## trigonal TaMo<sub>3</sub>Se<sub>7</sub>Te [P3m1], under 1.5 GPa pressure
optB86b-vdW results
density of states within about 0.4 eV of the Fermi energy: 0.239 states/eV per atom

## hexagonal Hf<sub>2</sub>Ti<sub>3</sub>NbN<sub>6</sub> [P-6m2]
r²SCAN results
density of states within about 0.4 eV of the Fermi energy: 0.326 states/eV per atom

## tetragonal ordered Ba<sub>0.5</sub>Ca<sub>0.5</sub>Mg<sub>3</sub>La<sub>2</sub> [I4/mmm]
WC results
density of states within about 0.4 eV of the Fermi energy: 0.944 states/eV per atom
formation energy referenced to the P4/mmm phases of BaMg<sub>3</sub>La<sub>2</sub> and CaMg<sub>3</sub>La<sub>2</sub>: 1.984 meV per atom

## Ti3MoNi2 [P4/mmm]
HSEsol results
density of states within about 0.4 eV of the Fermi energy: 0.726 states/eV per atom

## FeCoNi2 [P4/mmm]
vdW-DF-cx results
density of states within about 0.4 eV of the Fermi energy: 0.864 states/eV per atom
spin polarization ratio near the Fermi energy: -44.83 %
maximum spin magnetic moment on a single atom: 2.681 μ_B

## Y2Pd2CdHgGe4 [C222]
optPBE-vdW results
density of states within about 0.4 eV of the Fermi energy: 0.307 states/eV per atom

## tetragonal Zr<sub>8</sub>Pt<sub>2</sub>AgAu [I4/mmm], -2.4% (100) biaxial strain, out-of-plane dimension fixed
r2SCAN-L results
density of states within about 0.4 eV of the Fermi energy: 0.615 states/eV per atom

## Ti6AlInN2 [Fm-3m]
HSE results
density of states within about 0.4 eV of the Fermi energy: 0.758 states/eV per atom
maximum zone-centre phonon frequency ω<sub>max</sub> of the modelled cell: 609.5 cm⁻¹
formation energy referenced to the Pm-3m phases of Ti<sub>3</sub>InN and Ti<sub>3</sub>AlN: 8.475 meV per atom